First-principles data

Crystal; System; Theory; Remark; Energy barrier for migration along [-101] of the pair formed by Mn on a Cu site and a Cu vacancy [eV]; Energy barrier for migration along [1-21] of the pair formed by Mn on a Cu site and a Cu vacancy [eV]
Mn diffusion along the coincidence interface of Cu(111) with Ta-terminated WC-type TaN(0001); matched at 4:3 surface cells, rotated by 30°, TaN strained by -0.6% and -0.6%; DFT-r2SCAN; "this method missed its lab check; an idealized interface"; 0.75; 0.75